Calculated properties

* OH-terminated amorphous Ta₂O₅ (4.7 OH nm⁻²), reaction C4H12NSi* + H2O → C4H13NOSi + H* at a full inhibitor layer of bis(dimethylamino)dimethylsilane (bound by SiMe2(NMe2)2 + H* → SiC4H12N* + C2H7N; 3.1 per nm²), cell footprint 1.27 nm²: r²SCAN+rVV10 (remark: this method missed its lab check on layers' densities and losses; a higher saddle may lie on the way; one patch of a glass that a learned potential made; the slab has a lower form) energy barrier with respect to the adsorbed state 1.63 eV, apparent barrier (transition state vs. separated reactants) 0.87 eV
* 4H-carborundum, N(C), 4H polytype, charge +1, on the C site with 4 Si at 1.88 to 1.90 Å, atom: C with 4 Si at 1.86 to 1.91 Å, 3.1 Å from the defect: r²SCAN ΔSCF (remark: such values missed their lab check) C 1s core-level shift relative to the same site in the perfect crystal 0.50 eV, C 1s XPS chemical shift vs. the mean of all carbon sites in the defect-free crystal 0.53 eV, initial-state contribution to the C 1s core-level shift relative to the same site in the perfect crystal 0.50 eV, final-state term of the C 1s CLS (referenced to the equivalent site in the defect-free bulk) 0.00 eV
* CH₂OH adspecies on the Si termination of tetragonal WSi₂(112): rev-vdW-DF2 net QTAIM charge on the adsorbate -0.61 e, ΔΦ (after minus before adsorption) at one adsorbate per 1.24 nm² 0.13 eV, highest harmonic vibrational frequency of the adsorbate 3514 1/cm
* pristine W(110), reaction HfCl4 → HfCl3* + Cl* at a full inhibitor layer of trimethoxy(phenyl)silane (bound by SiPh(OMe)3 → SiC9H13O3* + ½ H2; 1.3 per nm²), cell footprint 1.48 nm²: r²SCAN+rVV10 (remark: not checked against measurements) apparent barrier (transition state vs. separated reactants) -1.23 eV, energy barrier with respect to the adsorbed state 0.41 eV, TS energy on the inhibited surface relative to that on the uninhibited surface, each at its best site 1.79 eV, ΔEr for forming the adsorbed products from the non-interacting reactants -2.55 eV
* wurtzite AlN(0001) slab between two RhAl(110) contacts held at equal potential, 8-cation-layer film, RhAl electrodes (CsCl structure) strained to the film's lattice, monodomain, sharp interfaces: RPBE on r²SCAN+rVV10 geometries (remark: not checked against measurements; the electrode is strained by up to 6.4%; sensitive to the k-mesh) normal component of the electric field within the film (negative if directed against the polarisation) -0.9 MV/cm
* H-terminated Si(111) (one H per top Si atom) with 2.6 H per nm² replaced by Br, reaction H(surface) + HBr(g) → Br(surface) + H2(g), simulation cell with a 1.15 nm² cross-section parallel to the surface: HSE06//r²SCAN+rVV10 (remark: r2SCAN+rVV10 missed its lab check on metals) coverage-averaged reaction energy, 0 → this coverage -0.72 eV, incremental reaction energy, averaged from 0.9 per nm² up to this coverage -0.72 eV
* MgO [Fm-3m], C on Mg's site, charge -2, 2 unpaired electrons, C relaxed off the site, like an interstitial beside a vacancy, no free-carrier scattering, 1e20 defects/cm³: HSE06 (partly with r²SCAN force constants) + T-matrix and Boltzmann transport (remark: the same calculation in r2SCAN missed its lab check on dopants that give free carriers; the defect's scattering is probably a little low; leaves out scattering by the defect's spin or reorientation) lattice thermal conductivity κL at 300 K including only the force-constant perturbation of the defect 32.4 W m⁻¹ K⁻¹
* gas-phase electron-impact dissociative ionization WFCl₅ + e⁻ → F⁺ + WCl₅ + 2e⁻: ωB97M-V//ωB97X-D3(BJ) (remark: not checked against measurements) minimum energy thermochemically required for the reaction at 0 K 21.01 eV
* gaseous Ru(O2CH)3, name: tris(formato)ruthenium: binary-encounter-Bethe (BEB) theory on Hartree-Fock orbitals with an ωB97M-V threshold (remark: not checked against measurements; its ionization threshold is unsure; Hartree-Fock's electronic state may differ from DFT's) total ionization cross section at an incident electron energy of 10 eV 0.0531 Å², total ionization cross section at an incident electron energy of 12 eV 0.235 Å², total ionization cross section at an incident electron energy of 15 eV 0.966 Å², total ionization cross section at an incident electron energy of 20 eV 3.55 Å², total ionization cross section at an incident electron energy of 30 eV 8.85 Å², total ionization cross section at an incident electron energy of 50 eV 14.3 Å²
* hydroxylated (-111) face of monoclinic-phase HfO₂ bearing 2.3 terminal and 2.3 bridging OH groups per square nanometer, surface Hf atom (bonded to 7 O, and to Cl of the adsorbate; 2.0 Å below the adsorbate-free surface's top heavy atom) beside intact adsorbed Si2Cl6, coverage = 0.76/nm2: r²SCAN ΔSCF on r²SCAN+rVV10 geometries (remark: its lab check passed, but had no case like this; partly dissociated, with a bond stretched by over 18%; its calibration, in a metal, may not carry over; at best metastable, as a reacted form is lower; less sure for a transition metal in a compound) binding energy Eb of the hafnium 4f7/2 level with respect to the vacuum level of the surface without adsorbates (calibrated to one measured line) 21.58 eV
* homogeneous gas reaction MoOCl₃ + SiCl₂ → MoO(SiCl₃)Cl₂ (bond insertion): ωB97X-D3(BJ) ΔS of reaction at 1 bar and 298 K -182.6 J/(mol K), zero-point vibrational energy contribution to the heat of reaction 6.6 kJ mol⁻¹
* Si3≡C• center with its central C replaced by B near the polar-face 4H-SiC/SiO₂ interface, 0.9 Å from the SiO₂/4H-SiC(000-1) C-face interface (interface 2), on the 4H-SiC side: hybrid DFT (HSE06) (remark: one site in one model; this method missed its lab check) one third of the trace of the 11B hyperfine tensor A, atom with the most spin, charge state +1 4.5 MHz